A B dopant on a C site adjacent to a vanadium dopant on a Si site in 4H-CSi (space group P63mc, no. 186) (4H polytype, charge -1, spin 1/2, on the quasi-cubic site of C and the quasi-cubic site of Si, about Cs symmetry, nucleus: Si with 3 C at 1.90 to 1.92 Å and 1 B at 1.92 Å, 3.21 Å from the atom with the most spin, mean of 2 alike) was studied in DD-PBE0 on HSE06 geometries (remark: a mean over unlike nuclei or directions; sensitive to the k-mesh), where its local spin population from Voronoi analysis equals 0.008 electrons. A S dopant on an O site adjacent to a Ti dopant on a Hf site in monoclinic HfO2 (charge +1, spin 1/2, on the O site with 3 Hf at a mean 2.08 Å, about C1 symmetry, nucleus: Hf with 6 O at 2.07 to 2.19 Å and 1 S at 2.49 Å, 2.49 Å from the atom with the most spin) was studied in r2SCAN on HSE06 geometries (remark: this charge is never the stable one), where its local spin population from Voronoi analysis equals -0.002 electrons.